First-principles data

Task: estimate the MACE-MPA-0 (machine-learned potential) result for Sc10Sb3As5Te2 (No. 38).
Answer: volume 23.2 Å³ per atom

Task: estimate the DFT-PBEsol result for GaRhSc (No. 62).
Answer: volume 16.6 Å³ per atom